Computed values

HfZrGe2O8 (#119), electron carriers | HSE06 + spin-orbit coupling | Seebeck coefficient (1e+18 cm⁻³ doping, 300 K) -414 μV K⁻¹ | Seebeck coefficient (1e+19 cm⁻³ doping, 300 K) -222 μV K⁻¹ | Seebeck coefficient (1e+20 cm⁻³ doping, 300 K) -74 μV K⁻¹ | Seebeck coefficient (1e+21 cm⁻³ doping, 300 K) -41 μV K⁻¹
β-LiAsSe2, electron carriers | r2SCAN + spin-orbit coupling (remark: The undoped crystal's own electrons and holes change the coefficient by 10 μV/K or more up to 10¹⁸ per cm³ at 900 K, and the second set's often at heavier doping and lower temperature too. Those values hang on the gap, and on giving electrons and holes the same relaxation time. r2SCAN usually makes a gap too narrow. HSE06 gives these bands a gap of 1.21 eV) | Seebeck coefficient (1e+18 cm⁻³ doping, 300 K) -510 μV K⁻¹ | Seebeck coefficient (1e+19 cm⁻³ doping, 300 K) -315 μV K⁻¹ | Seebeck coefficient (1e+20 cm⁻³ doping, 300 K) -136 μV K⁻¹ | Seebeck coefficient (1e+21 cm⁻³ doping, 300 K) -28 μV K⁻¹
Ba4Nb2TeO12 (R3m), holes | HSE06 + spin-orbit coupling (remark: The holes are so heavy that they may hop rather than move in bands, which the calculation assumes) | Seebeck coefficient (1e+18 cm⁻³ doping, 300 K) 777 μV K⁻¹ | Seebeck coefficient (1e+19 cm⁻³ doping, 300 K) 578 μV K⁻¹ | Seebeck coefficient (1e+20 cm⁻³ doping, 300 K) 381 μV K⁻¹ | Seebeck coefficient (1e+21 cm⁻³ doping, 300 K) 189 μV K⁻¹
YGaF6 (Fm-3m), holes | HSE06 + spin-orbit coupling | Seebeck coefficient (1e+18 cm⁻³ doping, 300 K) 823 μV K⁻¹ | Seebeck coefficient (1e+19 cm⁻³ doping, 300 K) 625 μV K⁻¹ | Seebeck coefficient (1e+20 cm⁻³ doping, 300 K) 426 μV K⁻¹ | Seebeck coefficient (1e+21 cm⁻³ doping, 300 K) 229 μV K⁻¹